Computed values

| Compound | Symmetry | Method | Remark | ΔE_mix vs. Pm3̄m CoAl and Pm3̄m CoGa [meV/atom] |
|---|---|---|---|---|
| Co3Al2Ga | P-3m1 | HSE | doubtful: it includes the strain energy of another functional's geometry | -1.063 |